Computed values

Mg3Se2S in Cc, #9, sulfur interstitial; HSE06; (2-/0) charge transition level above the VBM: 3.04 eV; (2-/0) charge transition level below the CBM: 0.81 eV
SrPtIn in Pnma, #62, Al as a dilute alloying solute; r2SCAN (remark: it replaces In; with a chemical potential of -0.7 eV for the replaced atom); solution energy relative to the elemental solute: -0.71 eV
CuGaF6 in C2/m; r2SCAN+rVV10; layer thickness d (between outermost atomic centres): 2.46 angstrom; stacking period per layer in the parent crystal: 4.13 angstrom; minimum interlayer atom–atom distance: 2.89 angstrom
TaFe2(10-10) surface in P63/mmc, #194, top layer Ta2Fe, then 2 Fe; r2SCAN; surface energy per unit area: 2.91 J m-2
AgIn2PSe2 in I-4m2, In on Ag's site; r2SCAN+rVV10 with HSE06 band edges (remark: further charges may be stable); (+/2+) charge transition level above the VBM: 0.82 eV; (+/2+) charge transition level below the CBM: 0.04 eV; (0/+) charge transition level above the VBM: 0.85 eV; (0/+) charge transition level below the CBM: 0.01 eV
Ba2TeSe2 in I4/mmm, #139, selenium vacancy; HSE06; (0/2+) charge transition level above the VBM: 0.25 eV; (0/2+) charge transition level below the CBM: 1.72 eV
chalcopyrite GaAlAs2(102) surface in I-42d, #122, top layer GaAlAs2, then GaAlAs2; r2SCAN; energy of the lowest unoccupied surface state below the CBM: 0.55 eV; mean tensile surface stress (τ_11 + τ_22)/2: 0.6 N/m
Bi2O3 in P21/c, #14, lithium interstitial, defect formation energy minimized over growth conditions; r2SCAN with HSE06 band edges (remark: further charges may be stable); midgap formation energy: 0.51 eV